{"compound": "amorphous 5:1:6 indium-gallium-zinc oxide", "system": "O atom (neighbours Zn at 1.93 Å (which has 4 O), Zn at 2.10 Å (4 O), In at 2.13 Å (5 O), In at 2.42 Å (4 O); 3.05 Å from the defect) at an O vacancy holding one H (charge -1; as H on metal; the missing O was bonded to 2 In and 2 Zn; nearest metals In at 1.6 Å, In at 1.9 Å, In at 2.5 Å, Zn at 2.5 Å and Zn at 2.8 Å)", "method": "HSE06 ΔSCF on r2SCAN geometries", "remark": "not checked against measurements; a learned potential made the glass; it may ionize in a larger cell; metals trap two of the electrons, and in HSE06 such forms are almost never as stable as charge +1; includes a lasting rearrangement of the glass; without the cell's charged background, about 0.2 eV higher per unit of positive charge", "E_B(O 1s) − ⟨E_B(O 1s, defect-free film)⟩ [eV]": -0.53}
{"compound": "amorphous indium-gallium oxide (1:5 In:Ga)", "system": "O atom (bonded to 1 In and 2 Ga; 2.52 Å from the defect) at an O vacancy holding two H (charge 0; as two H on metals; the missing O was bonded to 1 In and 3 Ga; nearest metals Ga at 2.1 Å, Ga at 2.1 Å, In at 2.3 Å, Ga at 2.8 Å and In at 3.5 Å)", "method": "r2SCAN", "remark": "such values missed their lab check; a learned potential made the glass", "¹⁷O QCC (C_Q) [MHz]": 4.49, "quadrupole asymmetry parameter η": 0.47}
{"compound": "CHCCH(ads) → CHCC(ads) + H(ads) on CoSi₂(110) with mixed Co/Si termination", "method": "harmonic transition-state theory on rev-vdW-DF2", "remark": "this method missed its lab check on barriers", "log10 of the forward rate constant in s⁻¹ at 200 °C": 6.5, "log10 of the forward rate constant in s⁻¹ at 300 °C": 7.7, "log10 of the forward rate constant in s⁻¹ at 400 °C": 8.5, "log10 of the backward rate constant in site⁻¹ s⁻¹ at 300 °C and unit coverages": 7.5}
{"compound": "single Ca atom on freestanding pristine monolayer 1T-TiS₂", "method": "HSE06+rVV10 on r2SCAN+rVV10 geometries", "remark": "the same calculation in r2SCAN+rVV10 missed its lab check", "E_ads at the most favorable site, referenced to the isolated atom, positive for binding [eV]": 4.36, "energy at the penetration transition state, referenced to the free atom [eV]": -0.14}
{"compound": "ruthenium aluminum boride Ru₃Al₂B₂", "space_group": "Cmmm, No. 65", "system": "r2SCAN structure, axes c < a < b", "method": "r2SCAN + Boltzmann transport with a constant mean free path", "remark": "not checked against measurements", "orbital contribution to the transverse MR ratio (3-axis avg., B·λ = 100 T·nm) [%]": 0.86, "orbital contribution to the transverse MR ratio (3-axis avg., B·λ = 1000 T·nm) [%]": 34, "longitudinal orbital MR (three-axis average, field × mean free path = 100 T nm) [%]": 0.26, "longitudinal orbital MR (three-axis average, field × mean free path = 1000 T nm) [%]": 7.4}
{"compound": "bond scission in adsorbed SiBr₂Cl₂ yielding SiBr₂Cl* + Cl* on the Si/Ti-terminated (131) plane of the C54 polymorph of TiSi₂ (Miller indices for a < b < c)", "method": "harmonic transition-state theory on r2SCAN+rVV10//rev-vdW-DF2", "remark": "the same calculation in rev-vdW-DF2 missed its lab check on barriers; it probably has a faster way to split", "log10 of the forward rate constant in s⁻¹ at 200 °C": 11.5, "log10 of the forward rate constant in s⁻¹ at 300 °C": 11.7, "log10 of the forward rate constant in s⁻¹ at 400 °C": 11.9, "log10 of the backward rate constant in site⁻¹ s⁻¹ at 300 °C and unit coverages": -12.6, "log10 of the reaction probability per gas-surface collision at 300 °C": 0.0}
{"compound": "organosilicate glass (SiCOH) with CH3/Si = 1/3 (Si₃₀C₁₀O₅₅H₃₀ model)", "system": "reaction Si-CH3 + HF → Si-F + CH4 of one molecule with one Si-CH3 bond, at one 1.84 Å bond picked for a low transition state, with the attacked Si bonded to 3 O and 1 C, and the leaving C to 3 H and 1 Si at angles of 110°, 111° and 112° to the bond", "method": "r2SCAN on r2SCAN+rVV10 geometries", "remark": "barely checked against measurements; the glass is a bond-switching model; probably about 0.2 eV too low, to judge by coupled cluster on molecules", "transition-state energy relative to the gas-phase molecule and pristine glass [eV]": 1.34, "ΔE‡ relative to the molecule's lowest minimum beside the bond [eV]": 1.65}
{"compound": "cubic BN", "system": "C atom occupying a N lattice site, charge +1, atom: B with 3 N at 1.51 Å and 1 C at 1.85 Å, 1.8 Å from the defect", "method": "r2SCAN", "B Bader charge q (ground state) [e]": 2.06}
{"compound": "amorphous InGaZnO₄ with a low mass density of 5.24 g cm⁻³", "system": "O atom (bonded to 3 In and 1 Ga; 3.18 Å from the defect) at interstitial H (charge +1; as a hydroxyl; nearest metals In at 2.6 Å, In at 2.7 Å, In at 2.7 Å, Zn at 2.7 Å and Zn at 3.6 Å)", "method": "r2SCAN", "remark": "not checked against measurements; a learned potential made the glass; without the cell's charged background, about 0.2 eV higher per unit of positive charge; with the core hole its sign may differ", "O 1s XPS binding energy shift (initial-state approximation) referenced to the mean of all O sites in the defect-free film [eV]": 0.63, "initial-state chemical shift of the O 1s XPS binding energy from the same atom's defect-free value [eV]": 0.28}
{"compound": "aluminum-doped Hf₀.₅Zr₀.₅O₂, antipolar orthorhombic phase (Pbca), 6.25% of cation sites doped, 1.56% of oxygen sites vacant as compensation", "system": "clamped to the polar phase's (001) plane at +2% biaxial strain, in its own lowest orientation, one quasi-random Hf15Zr15Al2O63 cell", "method": "HSE06 on r2SCAN+rVV10 geometries", "remark": "not checked against measurements", "HOMO energy relative to the polar Pca2_1 film, anion-aligned [eV]": 0.03, "anion-aligned conduction band edge, with the polar Pca21 film's conduction band edge as zero [eV]": 0.27}
{"compound": "gas-phase dissociative electron attachment e⁻ + tBuCHO → (CH3)2CCHO⁻ + CH3", "system": "parent molecule: 2,2-dimethylpropanal", "method": "ωB97M-V//ωB97X-D3(BJ)", "remark": "not checked against measurements", "thermochemical threshold E_th(0 K) [eV]": 1.78}
{"compound": "reaction AlCpI* → AlI* + (Cp)* on Al/Ir-terminated IrAl(110)", "method": "RPBE//rev-vdW-DF2", "remark": "DFT didn't follow the whole path", "barrier height from the adsorbed reactant to the transition state [eV]": 0.84}
{"compound": "5-atom cobalt cluster on the (0001) surface of titanium", "system": "unreacted with the surface", "method": "RPBE", "remark": "the same calculation in r2SCAN+rVV10 missed its lab check; a larger cell may hold a lower, longer shape; the slab's magnetism may be an artefact; its magnetic state differs between methods", "energy of the heaped or upright form less the flat-lying form [eV]": 2.10}
{"compound": "CF₃CH₂OH on hydroxylated α-cristobalite SiO₂(101) with 4.9 Q3 silanols per nm²", "system": "coverage 0.61 per nm², intact", "method": "r2SCAN+rVV10", "remark": "this method missed its lab check", "adsorption energy E_ads (negative = exothermic) [eV]": -0.75}
{"compound": "decomposition of adsorbed CNH₂ to adsorbed NH₂ and adsorbed atomic carbon on the Ru(101̄5) surface", "method": "rev-vdW-DF2", "remark": "this method missed its lab check", "barrier height from the adsorbed reactant to the transition state [eV]": 1.01}
{"compound": "La₂O₃(0001) (hexagonal, hydroxylated, 10.0 OH/nm²)", "system": "surface O atom (bonded to H and 2 La, and to Hf of the adsorbate; level with the adsorbate-free surface's top heavy atom) beside the adsorbed product of the step O-H* + O-Hf(NEtMe)3* → (O)2Hf(NEtMe)2* + HNEtMe (earlier: Hf(NEtMe)4 binds at O-H and loses NEtMe as HNEtMe), coverage 0.83 per nm²", "method": "PBEsol ΔSCF on r2SCAN+rVV10 geometries", "remark": "its lab check passed, but had no case like this; one of several forms of this termination; the surface is metastable, as it has a lower form; the product may have lower forms; a little less sure, as it converged slowly", "O 1s binding energy (referenced to the vacuum level of the adsorbate-free surface, calibrated to one measured line) [eV]": 534.90}